Crystal & System & Theory & Remark & Potential energy with respect to the substrate at rest and the projectile at infinite separation [eV] \\
\hline
unsupported monolayer graphene & one impact of a neutral 50 eV Ar atom, incident at 55° from the normal, on a line that passes 1.92 Å from C at the top and 1.27 Å from C at the top, slab at 0 K, at the moment of the greatest force on the projectile & r2SCAN+rVV10 on r2SCAN geometries & not checked against measurements; one trajectory, not a mean & 10.75 \\
clean Si$_{0.5}$Ge$_{0.5}$(100) with the p(2×2) buckled-dimer reconstruction & one impact of a neutral 5 eV H atom, incident along the normal, on a line that passes 0.80 Å from Ge at the top and 1.81 Å from Ge 1.5 Å below the top, slab at 0 K, at the moment of the greatest force on the projectile & RPBE on r2SCAN geometries & not checked against measurements; one trajectory, not a mean & 2.70 \\
fluorinated m-HfO$_{2}$($\bar{1}$11) (18.3 F/nm²) & one impact of a neutral 25 eV Cl atom, incident along the normal, on a line that passes 1.14 Å from F 1.0 Å above the top and 1.30 Å from Hf 0.5 Å below the top, slab at 0 K, at the moment of the greatest force on the projectile & PBEsol on r2SCAN geometries & not checked against measurements; one trajectory, not a mean & 11.61 \\
β-Si3N4(0001) with 6.0 NH2 and 6.0 NH per nm², after 4.0 exchanges per nm² of NH2 for F & one impact of a neutral 25 eV Ar atom, incident along the normal, on a line that passes 1.43 Å from F 0.2 Å below the top and 1.64 Å from H 0.8 Å below the top, slab at 0 K, at the moment of the greatest force on the projectile & r2SCAN+rVV10 on r2SCAN geometries & not checked against measurements; one trajectory, not a mean & 11.23 \\
Br-passivated 2×1 Si(100) surface with each dimer atom capped by a single Br & one impact of a neutral 5 eV H atom, incident along the normal, on a line that passes 0.93 Å from Br 2.1 Å above the top and 0.70 Å from Si at the top, slab at 0 K, at the moment of the greatest force on the projectile & r2SCAN+rVV10 on r2SCAN geometries & not checked against measurements; one trajectory, not a mean & 4.20 \\
pristine Cu(110) & one impact of a neutral 25 eV Ar atom, incident along the normal, on a line that passes 1.25 Å from Cu at the top and 1.01 Å from Cu 1.1 Å below the top, slab at 0 K, at the moment of the greatest force on the projectile & r2SCAN+rVV10 on r2SCAN geometries & not checked against measurements; one trajectory, not a mean & 12.45 \\
pristine amorphous Al$_{2}$O$_{3}$ surface & one impact of a neutral 15 eV Ar atom, incident along the normal, aimed at a point 0.1 Å from the middle of the widest gap between the top atoms, on a line that passes 0.60 Å from O 1.6 Å below the top and 1.78 Å from Al 1.7 Å below the top, slab at 0 K, at the moment of the greatest force on the projectile & r2SCAN+rVV10 on r2SCAN geometries & not checked against measurements; one trajectory, not a mean; a learned potential made the glass & 5.44 \\
GaN(0001) with three Cl for every four top Ga atoms & one impact of a neutral 25 eV Kr atom, incident along the normal, on a line that passes 1.42 Å from Cl 1.8 Å above the top and 0.16 Å from Ga 0.1 Å below the top, slab at 0 K, at the moment of the greatest force on the projectile & r2SCAN+rVV10 on r2SCAN geometries & not checked against measurements; one trajectory, not a mean & 9.48 \\
mixed NH$_{2}$/NH$_{3}$-terminated AlN(0001), 3:1 NH$_{2}$:NH$_{3}$ over the top Al atoms & one impact of a neutral 25 eV Ar atom, incident along the normal, aimed at a point 0.1 Å from the highest Al atom, on a line that passes 0.75 Å from H 0.6 Å above the top and 0.90 Å from H 0.5 Å above the top, slab at 0 K, at the moment of the greatest force on the projectile & RPBE on r2SCAN geometries & not checked against measurements; one trajectory, not a mean & 8.81 \\
Cl-passivated 2×1 Ge(100) surface with each dimer atom capped by a single Cl & one impact of a neutral 50 eV Ar atom, incident along the normal, aimed at a point 0.1 Å from the middle of the widest gap between the top atoms, on a line that passes 0.09 Å from Ge 2.6 Å below the top and 1.91 Å from Ge 4.0 Å below the top, slab at 0 K, at the moment of the greatest force on the projectile & r2SCAN+rVV10 on r2SCAN geometries & not checked against measurements; one trajectory, not a mean & 34.14 \\
TiN(111), with a full layer of NH in the places of the next N & one impact of a neutral 25 eV Ar atom, incident along the normal, on a line that passes 1.44 Å from H 1.0 Å above the top and 1.54 Å from H 1.0 Å above the top, slab at 0 K, at the moment of the greatest force on the projectile & RPBE on r2SCAN geometries & not checked against measurements; one trajectory, not a mean & 17.77 \\
amorphous SiO$_{2}$ bearing F, in a rearranged configuration & one impact of a neutral 5 eV O atom, incident along the normal, on a line that passes 0.56 Å from F 1.4 Å below the top and 0.92 Å from Si 2.3 Å below the top, slab at 0 K, at the moment of the greatest force on the projectile & r2SCAN+rVV10 on r2SCAN geometries & not checked against measurements; one trajectory, not a mean; a learned potential made the glass & 3.51 \\
uncovered MgO(100) substrate & one impact of a neutral 50 eV Ar atom, incident along the normal, on a line that passes 0.62 Å from O at the top and 1.48 Å from Mg at the top, slab at 0 K, at the moment of the greatest force on the projectile & PBEsol on r2SCAN geometries & not checked against measurements; one trajectory, not a mean & 15.70 \\
two-dimensional WS$_{2}$ monolayer & one impact of a neutral 25 eV H atom, incident along the normal, aimed at a point 0.1 Å from the highest W atom, on a line that passes 1.77 Å from S at the top and 1.80 Å from S at the top, slab at 0 K, at the moment of the greatest force on the projectile & RPBE on r2SCAN geometries & not checked against measurements; one trajectory, not a mean & 24.85 \\
two-dimensional WSe$_{2}$ monolayer & one impact of a neutral 25 eV Kr atom, incident along the normal, on a line that passes 0.51 Å from Se at the top and 1.48 Å from W 1.7 Å below the top, slab at 0 K, at the moment of the greatest force on the projectile & RPBE on r2SCAN geometries & not checked against measurements; one trajectory, not a mean & 13.34 \\
pristine Mo(110) & one impact of a neutral 50 eV Ar atom, incident along the normal, on a line that passes 0.87 Å from Mo at the top and 0.84 Å from Mo 2.1 Å below the top, slab at 0 K, at the moment of the greatest force on the projectile & RPBE on r2SCAN geometries & not checked against measurements; one trajectory, not a mean & 25.90 \\
initially bare W(110), after adding 14.2 F per nm² & one impact of a neutral 25 eV Ar atom, incident along the normal, aimed at a point 0.1 Å from the highest W atom, on a line that passes 1.27 Å from F 1.6 Å above the top and 1.48 Å from F 1.6 Å above the top, slab at 0 K, at the moment of the greatest force on the projectile & DFT-r2SCAN & not checked against measurements; one trajectory, not a mean & 14.26 \\